Computed values

Compound & Symmetry & Case & Functional & Remark & Result \\
\hline
S₇SeW₄ & No. 8 & (100) biaxial strain, ε = -2% & GFN1-xTB (tight binding) & doubtful: it relaxed to a cell whose proportions differ from the given one's by over 8% & directionally averaged hole effective mass (harmonic mean) 0.788 m0; energy difference ΔE with respect to the unstrained lattice 10.62 meV/atom; mean in-plane normal stress in the tension-positive convention -5.074 GPa \\
potassium fluorotitanate & No. 164 & - & r²SCAN & doubtful & directionally averaged hole effective mass (harmonic mean) 5.740 m0 \\